According to r2SCAN+rVV10, VNi12Ge3 (space group P4/mmm) has a shear modulus of elasticity of 106 GPa and an elastic modulus (E) of 275 GPa.

According to r2SCAN, B20 RuGe (space group P2<sub>1</sub>3, #198) has a shear modulus of elasticity of 90 GPa and an elastic modulus (E) of 232 GPa.

According to r2SCAN+D4, LaCCl (space group C2/m, #12) has a shear modulus of elasticity of 15 GPa and an elastic modulus (E) of 39 GPa.

According to r2SCAN+rVV10, SnCdAg<sub>2</sub>Te<sub>2</sub>Se<sub>2</sub> (space group C2, #5) has a shear modulus of elasticity of 12 GPa and an elastic modulus (E) of 32 GPa.